PdNi (space group P3m1) / SevenNet-l3i5 (machine-learned potential) / ΔH_f: 0.1 eV/atom